Compound & Symmetry & Theory & Upper band edge of the filled d manifold [eV] \\
\hline
CeMg2Si2-type Pd₂BaAs₂ & - & r²SCAN & -1.03 \\
Pt3Ga5Sn & P3m1 & r²SCAN & -2.36 \\
PdAs3 & Im-3 & r²SCAN & -2.60 \\
GaCuMg & P6̄2m & r²SCAN & -2.74 \\